Simulation summary

Task: estimate the rev-vdW-DF2 result for OH on Se's site in free-standing monolayer 2H-MoSe2 (remark: a lower bound, as the guest's own compounds aren't counted; not checked against measurements).
Answer: formation energy of the defect in its neutral state, Mo-rich, with O from O2 gas and H from H2 gas -1.54 eV and formation energy of the defect in its neutral state, Se-rich, with O from O2 gas and H from H2 gas -0.62 eV

Task: estimate the r²SCAN result for a Ga atom (bonded to 5 O; 2.85 Å from the defect) at interstitial H (charge -1; as H on metal; nearest metals Zn at 1.6 Å, Zn at 1.7 Å, In at 2.6 Å, Ga at 2.9 Å and Zn at 3.2 Å) in amorphous In-Ga-Zn-O (In:Ga:Zn = 2:1:1) (remark: such values missed their lab check; a learned potential made the glass; usually not the lowest form at this charge; includes a lasting rearrangement of the glass).
Answer: quadrupole interaction constant C_Q of the ⁷¹Ga nucleus 23.4 MHz and asymmetry parameter η of the electric field gradient tensor 0.20

Task: estimate the ωB97M-V//ωB97X-D3(BJ) result for the electron-attachment-induced cleavage of vapor-phase InCl(OH) into neutral In(OH) and the atomic chlorine anion (remark: not checked against measurements).
Answer: thermochemical threshold Eth(0 K) -1.58 eV

Task: estimate the HSE06 ΔSCF on r2SCAN geometries result for an O atom (neighbours In at 2.16 Å (which has 5 O), In at 2.19 Å (5 O), In at 2.24 Å (5 O); 2.52 Å from the defect) at an O vacancy holding one H (charge -1; as H on metal; the missing O was bonded to 3 In; nearest metals In at 1.4 Å, In at 1.9 Å, In at 2.3 Å, In at 3.1 Å and In at 3.8 Å) in In2O3 (amorphous) (remark: not checked against measurements; a learned potential made the glass; metals trap two of the electrons, and in HSE06 such forms are almost never as stable as charge +1; without the cell's charged background, about 0.2 eV higher per unit of positive charge).
Answer: O 1s BE shift vs. mean O BE of the defect-free film -1.25 eV

Task: estimate the RPBE//rev-vdW-DF2 result for SiCl4* → SiCl3* + Cl* on the Si/Ti-terminated C54-TiSi2(131) surface (lattice parameters a < b < c) (remark: not checked against measurements).
Answer: ΔE of reaction with adsorbates at infinite separation -2.22 eV

Q: What does r²SCAN give for the recoil ejection of SiCl from the surface of Si(111) with one Si-H bond per outermost atom, of which 5.2 per nm² are converted to Si-Cl (kick along the outward normal to the group SiCl as a whole, which has 3 Si-Si bonds to the surface and whose Si lies 2.07 Å below the highest atom, 1.15 nm² cell at 0 K) (remark: on a coarse k-mesh that may miss the band edges)?
A: The theoretical electronic band gap of the surface slab before the recoil impulse is 1.42 eV.

Q: What does HSE06 give for silver on a lattice site in alpha-Ge (net spin 1 μB at charge -2 and 0 μB at charge -3) (remark: from an extrapolated curve; such barriers missed their lab check, and real ones can be far lower)?
A: The classical activation energy for hole capture at charge -3, from the CC diagram is 1.52 eV.

Q: What does harmonic transition-state theory on optB88-vdW//rev-vdW-DF2 give for the reaction SiH3OC(CH3)(CHC(CH3)(O))* → SiH2OC(CH3)(CHC(CH3)(O))* + H* on Sc/Si-terminated ScSi(010) (axes c < a < b) (remark: the same calculation in rev-vdW-DF2 missed its lab check on barriers; the program warned about an electronic state; it probably has a faster way to split)?
A: The base-10 logarithm of the per-site reverse rate constant in s⁻¹ at 300 °C and unit coverages is 7.5.

Q: What does ωB97M-V//ωB97X-D3(BJ) give for the gas-phase dissociative ionization e⁻ + GeMe3(OPh) → GeMe3⁺ + OPh + 2 e⁻ (remark: not checked against measurements)?
A: The thermochemical threshold Eth(0 K) is 9.60 eV.

Task: estimate the ωB97M-V/SMD//B3LYP-D4 result for aqueous SiCl3-Cl (before any attack on the bond shown by the dash).
Answer: Wiberg bond index (WBI) for the Si-Cl bond to the departing group 0.90, central Si atomic charge (IAO) 1.20 e, leaving Cl atom charge (IAO) -0.30 e, HOMO level -11.796 eV and LUMO energy (may be a diffuse state) 0.364 eV

Q: What does r²SCAN give for an O atom (bonded to 2 In and 1 Zn; 3.93 Å from the defect) at an O vacancy holding one H (charge -1; as H on metal; the missing O was bonded to 1 In and 3 Zn; nearest metals Zn at 1.9 Å, Zn at 2.0 Å, Zn at 2.1 Å, In at 2.1 Å and Zn at 3.0 Å) in non-crystalline In-Zn oxide of metal composition In:Zn = 1:3 (remark: such values missed their lab check; a learned potential made the glass; it may ionize in a larger cell; metals trap two of the electrons, and in HSE06 such forms are almost never as stable as charge +1)?
A: The ¹⁷O QCC (C_Q) is 3.93 MHz and the asymmetry parameter η of the electric field gradient tensor is 0.70.

Q: What does B3LYP-D4/C-PCM give for the third transition state in the aqueous cleavage of the Si-O bond of Si(OH)3-OSiH3 (a cluster model of SiO2) by HF2⁻ with NH4⁺ (3 further explicit waters, etchant at 1 mol/L, its parts already together, associative path; at this point: Si-O breaks)?
A: The Si–O_LG distance (LG: leaving group) is 2.235 Å and the magnitude of the imaginary vibrational frequency is 138 cm-1.

Q: What does ωB97M-V//ωB97X-D3(BJ) give for gaseous SiMe2(OMe)2 (name: dimethoxydimethylsilane) (remark: not checked against measurements)?
A: The vertical IP is 10.06 eV and the first adiabatic ionization energy is 9.27 eV.

Q: What does LAK with a full core hole on r2SCAN geometries give for an O atom (neighbours Ga at 1.81 Å (which has 4 O), Zn at 1.95 Å (4 O), In at 2.28 Å (4 O); 3.19 Å from the defect) at an O vacancy (charge 0; the missing O was bonded to 1 In and 2 Ga; nearest metals Ga at 1.4 Å, In at 1.7 Å, Ga at 2.9 Å, Zn at 3.3 Å and Ga at 3.4 Å) in amorphous In-Ga-Zn oxide (In:Ga:Zn = 1:2:1) (1 eV broadening, energy scale calibrated to ZnO's measured peak) (remark: not checked against measurements; a learned potential made the glass)?
A: The O K-edge σ_abs at peak 1 of 2 is 1.08 Mb and the peak absorption cross section at the oxygen K edge (2nd peak out of 2) is 0.41 Mb.

Task: estimate the LDA result for rutile TiO2 with 1 Ti replaced by Sc and 1 by Ta in a supercell of 8 formula units (lowest arrangement found, stress-free, space group Cm, the ideal rutile cell's axes a ≤ b) (remark: not checked against measurements; functionals give different space groups; undoped rutile TiO2 comes out much too soft; includes local shifts around the defects).
Answer: mean polar off-centring of titanium along the a axis 0.011 Å, average polar shift of Ti in the b direction 0.011 Å and average polar displacement of Ti along c 0.013 Å

Q: What does RPBE//rev-vdW-DF2 give for the bond-breaking step RuOF* → RuO* + F* on iodine-precovered ruthenium (0001), 5.9 I nm⁻² (1.02 nm² cell) (remark: this method puts whole depositions too far uphill)?
A: The ΔE of reaction with adsorbates at infinite separation is -0.25 eV.